DFT results

| Formula | Space group | Case | Theory | Result |
|---|---|---|---|---|
| NiSO | P4/nmm, tetragonal | - | PBEsol+DMFT | maximum dynamically screened moment of a d shell in the paramagnetic state 1.553 Bohr magnetons; instantaneous d-shell moment (maximum over sites) 1.749 Bohr magnetons |
| Mn3Sn | - | slab model of the (10-10) surface, about 9 Å thick, with Pb for the outermost Sn | PBEsol+DMFT | maximum dynamically screened moment of a d shell in the paramagnetic state 2.672 Bohr magnetons; instantaneous d-shell moment (maximum over sites) 3.097 Bohr magnetons |
| CrMnIrSi | - | slab model of the (110) surface, about 8 Å thick | PBEsol+DMFT | maximum dynamically screened moment of a d shell in the paramagnetic state 3.561 Bohr magnetons; instantaneous d-shell moment (maximum over sites) 3.723 Bohr magnetons |
| BaSrNiSbO6 | F-43m, cubic | - | PBEsol+DMFT | maximum dynamically screened moment of a d shell in the paramagnetic state 0.653 Bohr magnetons; instantaneous d-shell moment (maximum over sites) 1.384 Bohr magnetons; mass enhancement factor 2.384 |
| (100)-oriented NbNi2Al5 surface | I4/mmm, tetragonal | 3.9 Å film | PBEsol+DMFT | maximum dynamically screened moment of a d shell in the paramagnetic state 0.140 Bohr magnetons; instantaneous d-shell moment (maximum over sites) 1.739 Bohr magnetons; mass enhancement factor 1.120 |
| Sn2Cr3Se8 | C2/m, monoclinic | neutral Va_Se center (next to 2 Cr and 1 Sn), 26-atom cell | PBEsol+DMFT | maximum dynamically screened moment of a d shell in the paramagnetic state 3.660 Bohr magnetons; instantaneous d-shell moment (maximum over sites) 3.833 Bohr magnetons |
| Fe2SSe | P4mm, tetragonal | Cl_S center, 1 in 8 | PBEsol+DMFT | maximum dynamically screened moment of a d shell in the paramagnetic state 0.494 Bohr magnetons; instantaneous d-shell moment (maximum over sites) 1.913 Bohr magnetons |
| V4MnIr5 | P4/mmm, tetragonal | Ta_V center (site 2 of 2), 25% Ta | PBEsol+DMFT | maximum dynamically screened moment of a d shell in the paramagnetic state 3.111 Bohr magnetons; instantaneous d-shell moment (maximum over sites) 3.380 Bohr magnetons |
| Sr2CaRuO6 | P21/c | Bi substituting for Ru, 1 in 4 | PBEsol+DMFT | maximum dynamically screened moment of a d shell in the paramagnetic state 1.769 Bohr magnetons; instantaneous d-shell moment (maximum over sites) 2.257 Bohr magnetons |
| double perovskite Ca2NiWO6 | - | Mn_Ni center, 1 in 4 | PBEsol+DMFT | maximum dynamically screened moment of a d shell in the paramagnetic state 4.764 Bohr magnetons; instantaneous d-shell moment (maximum over sites) 4.788 Bohr magnetons |
| Nb2RuSi2 | P4/mbm, tetragonal | - | PBEsol+DMFT | maximum dynamically screened moment of a d shell in the paramagnetic state 0.045 Bohr magnetons; instantaneous d-shell moment (maximum over sites) 1.733 Bohr magnetons; mass enhancement factor 1.144 |
| ScRu2As2 | Fmmm, orthorhombic | - | PBEsol+DMFT | maximum dynamically screened moment of a d shell in the paramagnetic state 0.035 Bohr magnetons; instantaneous d-shell moment (maximum over sites) 1.441 Bohr magnetons; mass enhancement factor 1.077 |